* (211)-oriented cubic Fe₂AlSi surface in Fm-3m, cubic: r²SCAN surface energy 2.05 J/m²
* ZnBe3Se4 in P-43m, (100) surface: r²SCAN surface energy 0.78 J/m²
* (010)-oriented orthorhombic Cr₂GeC surface in Cmcm, orthorhombic: r²SCAN surface energy 0.58 J/m²
* (110)-oriented tetragonal KLi₂SbTe₄ surface in I-42m, tetragonal: r2SCAN+rVV10 surface energy 0.34 J/m²
* (100)-oriented tetragonal Pt₈GaAs surface in P4/m, tetragonal: r2SCAN+rVV10 surface energy 1.40 J/m²
* (010)-oriented orthorhombic HfCd surface in Cmcm, orthorhombic: GGA-PBEsol surface energy 1.22 J/m²
* Rb2O in P-3m1, (0001) surface: r2SCAN+rVV10 surface energy 0.08 J/m²
* (201)-oriented tetragonal MnCr₂O₆ surface in P4₂/mnm, tetragonal: r²SCAN surface energy 1.13 J/m²
* Sm18Si4As17 in P-3m1, (0001) surface: r²SCAN surface energy 1.25 J/m²
* MnPdTe in F-43m, (331) surface: r²SCAN surface energy 0.75 J/m²
* Mn2Co2Ni2SnGe in Amm2, (100) surface: r²SCAN surface energy 1.52 J/m²
* Sc3IrO in Cmcm, (010) surface: r²SCAN surface energy 1.27 J/m²
* LuZrCo2Si2 in P21/m, (10-1) surface, no spin: GGA-PBEsol surface energy 1.79 J/m²
* (001)-oriented orthorhombic LuSc₅WN₈ surface in Immm, orthorhombic: r²SCAN surface energy 1.15 J/m²
* (201)-oriented tetragonal V₂Ga₅ surface in P4/mbm, tetragonal: r²SCAN surface energy 1.53 J/m²
* (111)-oriented monoclinic Na₂LuBiTe₄ surface in P2/m, monoclinic: r2SCAN+rVV10 surface energy 0.38 J/m²